First-principles data

compound & symmetry & theory & remark & excess enthalpy over a mechanical mixture of Fm-3m VNi2Ga and Fm-3m ZrNi2Ga [meV/atom] \\
\hline
ZrVNi4Ga2 & P4/mmm & AM05 & doubtful: it includes the strain energy of another functional's geometry & 0.384 \\